DFT results

[r2SCAN on r2SCAN+rVV10 geometries] a free-standing (-111) film of 6 cation layers cut from monoclinic (P21/c) HfO2, with 2 H2O taken up on each face, doped with 2 Y for Hf and 1 O vacancy per 44 Å² cell, dopants in the outermost cation layer (remark: not checked against measurements; includes a lasting rearrangement of the host; sensitive to the arrangement of H): change on doping in the vacuum-level step (face near the dopants minus far face) = -0.43 eV
[r2SCAN+rVV10] t-HfO2 (101) slab in vacuum (P42/nmc, 6 cation layers), indexed on a 3.6 × 3.6 × 5.2 Å cell, with 2 H2O taken up on each face, doped with 1 Al for Hf and 1 interstitial H per 45 Å² cell, dopants in the middle layers (remark: not checked against measurements; the doped film is only metastable; sensitive to the arrangement of H; its sign can depend on which middle layer the dopants took): change on doping in the vacuum-level step (face with the higher vacuum level before doping minus face with the lower vacuum level before doping) = 0.20 eV
[PBEsol on r2SCAN+rVV10 geometries] free-standing (111) slab of polar orthorhombic (Pca21) Hf0.5Zr0.5O2 with 6 cation layers, polar axis c, Hf and Zr in alternate planes, 1×2 cell, with 2 × (OH⁻ added on the positive face and H⁺ added on the negative face), doped with 1 Si for Hf per 91 Å² cell, dopants in the middle layers (remark: not checked against measurements; sensitive to the arrangement of H; its sign can depend on which middle layer the dopants took): change on doping in the vacuum-level step (polarization's positive face minus polarization's negative face) = 0.00 eV
[PBEsol on r2SCAN+rVV10 geometries] free-standing (001) slab of polar orthorhombic (Pca21) Hf0.5Zr0.5O2 with 6 cation layers, polar axis c, Hf and Zr in alternate planes, 1×2 cell, with 2 × (OH⁻ added on the positive face and H⁺ added on the negative face), doped with 2 Sc for Hf and 1 O vacancy per 53 Å² cell, dopants in the outermost cation layer at the polarization's positive face (remark: not checked against measurements; includes a lasting rearrangement of the host; sensitive to the arrangement of H): change on doping in the vacuum-level step (polarization's positive face minus polarization's negative face) = 0.29 eV
[r2SCAN+rVV10] a free-standing (111) film of 6 cation layers cut from polar orthorhombic (Pca21) HfO2, polar axis c, with 1 × (OH⁻ added on the positive face and H⁺ added on the negative face), doped with 1 La for Hf and 1 interstitial H per 45 Å² cell, dopants in the middle layers (remark: not checked against measurements; sensitive to the arrangement of H; its sign can depend on which middle layer the dopants took): change on doping in the vacuum-level step (polarization's positive face minus polarization's negative face) = -0.20 eV
[PBEsol on r2SCAN+rVV10 geometries] free-standing (111) slab of polar orthorhombic (Pca21) ZrO2 with 6 cation layers, polar axis c, with 1 × (OH⁻ added on the positive face and H⁺ added on the negative face), doped with 1 Ti for Zr per 46 Å² cell, dopants in the middle layers (remark: not checked against measurements; sensitive to the arrangement of H; its sign can depend on which middle layer the dopants took): change on doping in the vacuum-level step (polarization's positive face minus polarization's negative face) = 0.00 eV
[LDA on r2SCAN+rVV10 geometries] free-standing (001) slab of polar orthorhombic (Pca21) Hf0.5Zr0.5O2 with 6 cation layers, polar axis c, Hf and Zr in alternate planes, 1×2 cell, with 2 × (OH⁻ added on the positive face and H⁺ added on the negative face), doped with 1 Y for Hf and 1 interstitial H per 53 Å² cell, dopants in the outermost cation layer at the polarization's positive face (remark: not checked against measurements; includes a lasting rearrangement of the host; sensitive to the arrangement of H): change on doping in the vacuum-level step (polarization's positive face minus polarization's negative face) = -0.54 eV
[LDA on r2SCAN+rVV10 geometries] a free-standing (001) film of 6 cation layers cut from polar orthorhombic (Pca21) Hf0.5Zr0.5O2, polar axis c, Hf and Zr in alternate planes, 1×2 cell, with 2 × (OH⁻ added on the positive face and H⁺ added on the negative face), doped with 1 N for O and 1 F for O per 53 Å² cell, dopants in the middle layers (remark: not checked against measurements; sensitive to the arrangement of H; its sign can depend on which middle layer the dopants took): change on doping in the vacuum-level step (polarization's positive face minus polarization's negative face) = -0.22 eV
[LDA on r2SCAN+rVV10 geometries] free-standing (001) slab of polar orthorhombic (Pca21) Hf0.5Zr0.5O2 with 6 cation layers, polar axis c, Hf and Zr in alternate planes, 1×2 cell, with 2 × (OH⁻ added on the positive face and H⁺ added on the negative face), doped with 1 Ca for Hf and 1 O vacancy per 53 Å² cell, dopants in the middle layers (remark: not checked against measurements; includes a rearrangement of a face; sensitive to the arrangement of H; its sign can depend on which middle layer the dopants took): change on doping in the vacuum-level step (polarization's positive face minus polarization's negative face) = -0.41 eV
[r2SCAN+rVV10] unsupported 6-cation-layer Hf0.5Zr0.5O2 (-111) slab cleaved from the monoclinic P21/c phase, Hf and Zr in alternate planes, with 2 H2O taken up on each face, doped with 2 Gd for Hf and 1 O vacancy per 44 Å² cell, dopants in the outermost cation layer at the face with the higher vacuum level before doping (remark: not checked against measurements; sensitive to the arrangement of H): change on doping in the vacuum-level step (face with the higher vacuum level before doping minus face with the lower vacuum level before doping) = -1.51 eV